Within r2SCAN meta-GGA, the ZrB2 (10-10) surface (P6/mmm) (AlB2 prototype, 16.5 Å slab, stepped termination, in-plane cell 3.17 × 7.10 Å, B atom lying 0.52 Å below the outermost atom) (remark: r2SCAN probably overstates the clean faces' magnetism) is found to have a Bader charge of -0.20 e, a nearest-neighbor B-B distance of 1.666 Å and an on-site magnetic moment m of 0.03 μB. the AlP (100) surface (F-43m) (19.2 Å thick slab, stepped cleavage, 5.47 × 5.47 Å surface cell, P atom 0.05 Å below the topmost atom) was studied in r2SCAN meta-GGA (remark: may depend on the slab's thickness), where its Bader charge equals -1.95 e and its shortest phosphorus-aluminum distance equals 2.186 Å.